First-principles data

RPBE predicts that the Cr1 Hf2 N3 (10-10) surface (P-3m1) (11.0 Å thick film) (remark: doubtful: it includes the strain energy of another functional's geometry) has a γ_surf of 2.37 J/m².
DFT-PBEsol predicts that the Al4 As1 P1 Sb2 (010) surface (Cm) (8.3 Å thick film) has a γ_surf of 0.63 J/m².
DFT-PBEsol predicts that the (110) surface of RuCuAl2 (P4/mmm) (8.6 Å film) has a γ_surf of 1.85 J/m².
DFT-PBEsol gives the Li1 Na3 S4 (11-20) surface (P-6m2) (8.6 Å thick film) a γ_surf of 0.37 J/m².
DFT-PBEsol predicts that the Ga3 Lu1 (111) surface (Pm-3m) (9.6 Å thick film) has a γ_surf of 1.15 J/m².
SevenNet-l3i5 (machine-learned potential) gives a (100)-oriented surface of stishovite (silicon dioxide) (P4_2/mnm) (10.5 Å thick film) a γ_surf of 1.03 J/m². In the lab, SiO2 (amorphous) shows a mean surface energy of 0.27 J/m² (surface enthalpy).
revPBE+D3 predicts that the zinc-blende ZnS (110) surface (7.7 Å thick film) (remark: doubtful: it includes the strain energy of another functional's geometry) has a γ_surf of 0.70 J/m².
DFT-r2SCAN predicts that the Cr1 Mo1 Si2 (001) surface (P2_1) (4.7 Å thick film) has a γ_surf of 2.21 J/m².
DFT-PBEsol gives the Co1 Ni1 Si4 (100) surface (Pmmn) (7.5 Å thick film) a γ_surf of 1.77 J/m².
r²SCAN+D4 predicts that the (100) surface of InAl2Sb3 (I-4m2) (8.9 Å film) (remark: doubtful: it includes the strain energy of another functional's geometry) has a γ_surf of 0.64 J/m².
PET-OMat-S (machine-learned potential) gives the (010) surface of InSbTe3 (Cc) (12.2 Å film) a γ_surf of 0.13 J/m².
MACE-MPA-0 (machine-learned potential) predicts that the C2 Mo1 Si1 (11-20) surface (P6_3mc) (4.6 Å thick film) has a γ_surf of 2.12 J/m².
CHGNet 0.3.0 (machine-learned potential) gives the Co3 Ir1 (0001) surface (P6_3/mmc) (6.2 Å thick film) a γ_surf of 1.46 J/m².
DFT-r2SCAN gives the (100) surface of Ca4P2O (I4/mmm) (11.3 Å film) a γ_surf of 1.02 J/m².
DFT-PBEsol gives the As5 Ga2 In3 (100) surface (Imm2) (4.2 Å thick film) a γ_surf of 0.49 J/m².
MACE-MPA-0 (machine-learned potential) predicts that the Mo1 W4 (0001) surface (R-3m) (4.5 Å thick film) has a γ_surf of 3.73 J/m².